Au (Im-3m)
functional: WC
mean density of states in a window of roughly ±0.4 eV centred on E_F: 0.287 states/eV per atom

trigonal NbWS3Se (P3m1, #156), As_Se defect, 25% As substitution
functional: DFT-LDA
remark: doubtful
mean density of states in a window of roughly ±0.4 eV centred on E_F: 0.515 states/eV per atom